{"compound": "NbTeBr3", "space_group": "P2/c", "system": "neutral Br vacancy (site 1 of 3), 40-atom cell", "method": "rVV10", "computed E_LUMO − E_HOMO [eV]": 0.140}
{"compound": "Rb3AuSn4", "space_group": "Pmmn", "system": "(100) surface, 10.6 Å film", "method": "HISS", "electron affinity [eV]": 2.82}
{"compound": "Pd₂Mo(0001) surface", "space_group": "R3̄m", "system": "thickness t = 20.2 Å", "method": "r²SCAN+rVV10", "vacuum work function [eV]": 4.24}
{"compound": "Sr2TiPd3As4", "space_group": "P-4m2", "method": "PET-OMat-S (machine-learned potential)", "G_VRH [GPa]": 25.39, "Hill-averaged Young's modulus [GPa]": 68.77, "elastic stiffness constant C11 [GPa]": 105.6, "elastic stiffness constant C12 [GPa]": 52.88, "elastic stiffness constant C13 [GPa]": 71.50, "elastic stiffness constant C33 [GPa]": 109.1}
{"compound": "Al₄GaB₃N₈", "space_group": "Cm", "system": "neutral vacant aluminum site (site 4 of 4), calculated in a cell of 32 atoms", "method": "SOGGA11", "remark": "doubtful: the moment doesn't fit the electron count, so bands are partly filled on this k-mesh", "net spin magnetic moment per cell [Bohr magnetons]": 2.049, "largest on-site spin moment [Bohr magnetons]": 0.559}
{"compound": "Cu₃PtLa₄", "space_group": "Pmm2", "method": "MACE-MPA-0 (machine-learned potential)", "formation energy per atom [eV/atom]": -0.44}
{"compound": "U₂KSe₆", "space_group": "Immm", "system": "substitutional tantalum on the uranium site, 25% Ta-doped", "method": "HSE", "net spin magnetic moment per cell [Bohr magnetons]": 7.136, "largest on-site spin moment [Bohr magnetons]": 1.975}
{"compound": "Mn5Si3-type Zr5Si3", "space_group": "P63/mcm", "system": "Mo substituting for Zr (8-fold site), 1 in 20", "method": "AM05", "near-Fermi-level density of states (DOS, window half-width ≈ 0.4 eV) [states/eV per atom]": 0.557}
{"compound": "Ni₈Zr₃Mg", "space_group": "Cm", "system": "neutral vacant nickel site (site 4 of 4), calculated in a cell of 36 atoms", "method": "r²SCAN", "remark": "doubtful: the result may have an error that comes from the set-up or the analysis", "mean outward relaxation of the nearest neighbours around the defect [angstrom]": -0.040}
{"compound": "Ga7PAs6", "space_group": "R3m", "system": "neutral Ga-on-As antisite (site 6 of 6), 42-atom cell", "method": "r²SCAN", "mean outward relaxation of the nearest neighbours around the defect [angstrom]": -0.004, "maximum host-atom displacement [angstrom]": 0.063}
{"compound": "Al₂In₃N₂P₃(100) surface", "space_group": "Imm2", "system": "thickness t = 5.6 Å", "method": "HSE12s", "ionization energy [eV]": 5.34}
{"compound": "Cd3ZnSTe3", "space_group": "Amm2", "method": "GGA-PBEsol", "a-axis length [angstrom]": 4.377, "unit-cell parameter b [angstrom]": 8.871, "lattice parameter c [angstrom]": 12.41, "density [g/cc]": 5.635, "average nearest-neighbour interatomic distance [angstrom]": 2.625, "Te–neighbour distance averaged over the 4 closest atoms [angstrom]": 2.757}
{"compound": "Rb2Al2Se3S", "space_group": "P1", "method": "TASK", "conduction-band effective mass [m_0]": 0.73}
{"compound": "NiPdHf(110) surface", "space_group": "I4mm", "system": "thickness t = 9.3 Å", "method": "r²SCAN", "near-Fermi-level density of states (DOS, window half-width ≈ 0.2 eV) [states/eV per atom]": 0.590}
{"compound": "PdCa₃Ba", "space_group": "I4mm", "method": "PET-OMat-S (machine-learned potential)", "bulk modulus [GPa]": 17}
{"compound": "Mo₄Zr₄Si₃Ge", "space_group": "Pm", "method": "GGA-PBEsol", "formation energy per atom [eV/atom]": -0.75}
{"compound": "SnPbSSe(101̄0) surface", "space_group": "R3̄m", "system": "thickness t = 6.0 Å", "method": "rSCAN", "ionization energy [eV]": 5.03}
{"compound": "AgBrCl", "space_group": "Cm", "system": "sheet, 1 layer", "method": "HSE06+D3(BJ)", "remark": "doubtful: it includes the strain energy of another functional's geometry", "formation energy per atom [eV/atom]": -0.23}
{"compound": "GaAgP₂S₆", "space_group": "C2", "method": "r²SCAN", "remark": "doubtful: it includes the strain energy of another functional's geometry", "formation energy per atom [eV/atom]": -0.41}
{"compound": "Al₂CuPt₃(110) surface", "space_group": "P4/mmm", "system": "thickness t = 4.0 Å", "method": "HSE", "remark": "doubtful: it includes the strain energy of another functional's geometry", "γ_surf [J/m²]": 1.62}
{"compound": "Au4Cu4Sn", "space_group": "I4/m", "system": "(001) surface, 8.7 Å film", "method": "r²SCAN", "vacuum work function [eV]": 4.72}
{"compound": "Bi₂Pd₅Sr(001) surface", "space_group": "Immm", "system": "thickness t = 5.7 Å", "method": "mTASK", "vacuum work function [eV]": 3.86}
{"compound": "LuH₂O₂Cl(010) surface", "space_group": "P2₁/m", "system": "thickness t = 6.9 Å", "method": "HSE", "computed lowest direct band-gap energy E_dir [eV]": 5.954}
{"compound": "Cu₂AgPS₄", "space_group": "Pmn2₁", "system": "substitutional cobalt on the silver site, substituted fraction x = 1/4", "method": "r²SCAN+rVV10", "remark": "doubtful: it includes the strain energy of another functional's geometry", "substitution energy E_sub [eV]": 0.22}